According to HSE06 on r²SCAN geometries, an O atom (bonded to 3 In at 2.05 to 2.10 Å) in amorphous oxide of In and Ga in the atomic ratio 2:1 (defect-free, quenched sample 6) (remark: such values missed their lab check; a learned potential made the glass) has a ¹⁷O QCC (C_Q) of 4.63 MHz. At the LAK on r²SCAN geometries level, an O atom (bonded to 2 In and 1 Ga; 2.82 Å from the defect) at interstitial H (charge -1; as H on metal; nearest metals Ga at 1.6 Å, Zn at 1.8 Å, Ga at 2.9 Å, Ga at 3.2 Å and In at 3.4 Å) in amorphous In-Ga-Zn oxide (In:Ga:Zn = 3:2:1) (remark: such values missed their lab check; a learned potential made the glass; usually not the lowest form at this charge) shows a ¹⁷O QCC (C_Q) of 5.44 MHz. At the DFT (r2SCAN) level, an O atom (bonded to 3 Ga; 2.85 Å from the defect) at interstitial H (charge -1; as a hydroxyl; nearest metals Ga at 2.4 Å, Ga at 2.6 Å, Ga at 2.8 Å, Ga at 2.8 Å and Ga at 2.9 Å) in amorphous Ga2O3 (a-Ga2O3) (remark: such values missed their lab check; a learned potential made the glass; metals trap two of the electrons) shows a ¹⁷O QCC (C_Q) of 5.51 MHz and an asymmetry parameter η of the electric field gradient tensor of 0.32. At the DFT (r2SCAN) level, an O atom (bonded to 1 In and 2 Ga at 1.84 to 2.09 Å) in amorphous In-Ga-Zn-O (In:Ga:Zn = 2:3:1) (defect-free, quenched sample 8) (remark: such values missed their lab check; a learned potential made the glass) shows a ¹⁷O QCC (C_Q) of 5.33 MHz and an asymmetry parameter η of the electric field gradient tensor of 0.16. According to HSE06 on r²SCAN geometries, an O atom (bonded to 4 In; to 3 In without the defect; 3.04 Å from the defect) at an O vacancy (charge 0; the missing O was bonded to 3 In; nearest metals In at 1.5 Å, In at 2.2 Å, In at 2.6 Å, In at 3.5 Å and Zn at 3.5 Å) in amorphous In-Ga-Zn-O (In:Ga:Zn = 5:1:6) (remark: such values missed their lab check; a learned potential made the glass; includes a lasting rearrangement of the glass) has a ¹⁷O QCC (C_Q) of -3.15 MHz. At the HSE06 on r²SCAN geometries level, an O atom (bonded to 3 In; 3.61 Å from the defect) at interstitial H (charge -1; as H on metal; nearest metals In at 1.7 Å, In at 2.5 Å, In at 3.1 Å, In at 3.3 Å and In at 3.4 Å) in amorphous oxide of In and Zn in the atomic ratio 5:1 (remark: such values missed their lab check; a learned potential made the glass; usually not the lowest form at this charge; includes a lasting rearrangement of the glass; the sign means little, as η is near 1) shows a ¹⁷O QCC (C_Q) of 3.16 MHz. At the HSE06 on r²SCAN geometries level, an O atom (bonded to 2 In and 1 Ga; 3.57 Å from the defect) at an O vacancy (charge +2; the missing O was bonded to 1 In, 1 Ga and 1 Zn; nearest metals Zn at 2.7 Å, Zn at 2.7 Å, Ga at 2.8 Å, In at 3.1 Å and Ga at 3.6 Å) in amorphous In-Ga-Zn-O (In:Ga:Zn = 2:1:2) (remark: such values missed their lab check; a learned potential made the glass; includes a lasting rearrangement of the glass) shows a ¹⁷O QCC (C_Q) of 5.95 MHz. At the HSE06 on r²SCAN geometries level, an O atom (bonded to 1 In and 2 Ga; 3.65 Å from the defect) at an O vacancy (charge +2; the missing O was bonded to 3 Ga; nearest metals Ga at 2.2 Å, Ga at 2.6 Å, Ga at 2.6 Å, Ga at 3.1 Å and Ga at 3.2 Å) in amorphous oxide of In and Ga in the atomic ratio 1:2 (remark: such values missed their lab check; a learned potential made the glass; includes a lasting rearrangement of the glass; the sign means little, as η is near 1) shows a ¹⁷O QCC (C_Q) of -5.73 MHz. At the LAK on r²SCAN geometries level, an O atom (bonded to 4 Ga; 2.80 Å from the defect) at interstitial H (charge -1; as a hydroxyl; nearest metals Ga at 2.3 Å, Ga at 2.7 Å, Ga at 2.7 Å, Ga at 2.7 Å and In at 2.8 Å) in amorphous oxide of In and Ga in the atomic ratio 1:5 (remark: such values missed their lab check; a learned potential made the glass; metals trap two of the electrons, and in HSE06 such forms are almost never as stable as charge +1; includes a lasting rearrangement of the glass) shows a ¹⁷O QCC (C_Q) of -2.24 MHz. According to DFT (r2SCAN), an O atom (bonded to 3 In at 2.09 to 2.16 Å) in amorphous oxide of In and Ga in the atomic ratio 1:1 (defect-free, quenched sample 5) (remark: such values missed their lab check; a learned potential made the glass) has a ¹⁷O QCC (C_Q) of 4.68 MHz and an asymmetry parameter η of the electric field gradient tensor of 0.84. According to DFT (r2SCAN), an O atom (bonded to 2 In and 1 Zn at 1.89 to 2.10 Å) in amorphous In-Ga-Zn-O (In:Ga:Zn = 2:1:3) (defect-free, quenched sample 7) (remark: such values missed their lab check; a learned potential made the glass) has a ¹⁷O QCC (C_Q) of 4.52 MHz and an asymmetry parameter η of the electric field gradient tensor of 0.36. At the LAK on r²SCAN geometries level, an O atom (bonded to 1 Ga and 3 Zn; 3.26 Å from the defect) at interstitial H (charge +1; as a hydroxyl; nearest metals Ga at 2.4 Å, Zn at 2.4 Å, Ga at 3.0 Å, Zn at 3.1 Å and Zn at 3.5 Å) in amorphous oxide of Ga and Zn in the atomic ratio 1:1 (remark: such values missed their lab check; a learned potential made the glass; the sign means little, as η is near 1) shows a ¹⁷O QCC (C_Q) of -2.50 MHz. According to HSE06 on r²SCAN geometries, an O atom (bonded to 3 Ga; 2.69 Å from the defect) at an O vacancy (charge 0; the missing O was bonded to 2 Ga and 1 Zn; nearest metals Ga at 1.2 Å, Ga at 1.6 Å, Zn at 2.5 Å, Ga at 3.1 Å and Ga at 3.3 Å) in amorphous oxide of Ga and Zn in the atomic ratio 5:1 (remark: such values missed their lab check; a learned potential made the glass) has a ¹⁷O QCC (C_Q) of 6.12 MHz. According to DFT (r2SCAN), an O atom (neighbours Zn at 1.95 Å (which has 4 O), Zn at 1.95 Å (4 O), In at 2.08 Å (6 O), In at 2.53 Å (5 O); 2.95 Å from the defect) at an O vacancy holding one H (charge -1; as H on metal; the missing O was bonded to 1 In and 2 Zn; nearest metals Zn at 1.7 Å, Zn at 1.9 Å, In at 2.1 Å, Zn at 3.3 Å and Zn at 3.5 Å) in amorphous In-Zn oxide (In:Zn = 1:1) (remark: such values missed their lab check; a learned potential made the glass; it may ionize in a larger cell; metals trap two of the electrons, and in HSE06 such forms are almost never as stable as charge +1) has a ¹⁷O QCC (C_Q) of 2.56 MHz and an asymmetry parameter η of the electric field gradient tensor of 0.57. According to LAK on r²SCAN geometries, an O atom (bonded to 3 In and 1 Zn; 2.92 Å from the defect) at an O vacancy with two H 4.3 Å away (charge 0; as two H on metals; the missing O was bonded to 4 In; the metals nearest to the vacant site are In at 2.2 Å, In at 2.7 Å, In at 2.7 Å, In at 2.9 Å and Zn at 3.0 Å) in amorphous oxide of In and Zn in the atomic ratio 1:2 (remark: such values missed their lab check; a learned potential made the glass; includes a lasting rearrangement of the glass) has a ¹⁷O QCC (C_Q) of 2.45 MHz. According to DFT (r2SCAN), an O atom (bonded to 1 Ga and 3 Zn; to 4 Zn without the defect; 3.75 Å from the defect) at interstitial H (charge +1; as a hydroxyl; nearest metals Zn at 2.3 Å, Zn at 2.4 Å, Ga at 2.6 Å, Zn at 2.7 Å and Zn at 3.1 Å) in amorphous Ga-Zn oxide (Ga:Zn = 1:2) (remark: such values missed their lab check; a learned potential made the glass; includes a lasting rearrangement of the glass) has a ¹⁷O QCC (C_Q) of -2.14 MHz and an asymmetry parameter η of the electric field gradient tensor of 0.30.